Calculated properties

K<sub>5</sub>AuAsP in #186 / HSE06+D3(BJ) (remark: doubtful: it includes the strain energy of another functional's geometry) / ΔE<sub>mix</sub> vs. P63/mmc K<sub>5</sub>AuAs<sub>2</sub> and P63/mmc K<sub>5</sub>AuP<sub>2</sub>: -0.291 meV per atom